r²SCAN+rVV10 predicts that triclinic C₁₀H₈F₂O₂ (P1̄) has a shear modulus of 7.0 GPa, a Young's modulus of 18.3 GPa, a Poisson ratio of 0.30, a density of 1.72 g/cm³, a hydrostatic bulk modulus of 14.6 GPa and a universal anisotropy index of 2.2.

r²SCAN+rVV10 predicts that Ba2SrLaSe4 (P2/m) has an interband ε2 (3 eV) of 0.15 and an interband ε2 (5 eV) of 5.5.

r²SCAN+rVV10 gives orthorhombic Br7 Cs1 K2 Pb2 (Imm2) a field gradient Vzz (Cs) of 0.79 ×10²¹ V/m², a field gradient's asymmetry (Cs) of 0.97, a quadrupole coupling size (Cs) of 0.065 MHz, a highest NQR line (Cs) of 0.013 MHz, a field gradient Vzz (K) of 1.27 ×10²¹ V/m² and a field gradient's asymmetry (K) of 0.15.

r²SCAN predicts that orthorhombic Fe1 Li1 N1 (Pnma) has a mean spins with what they induce (Fe) of 3.16 μB.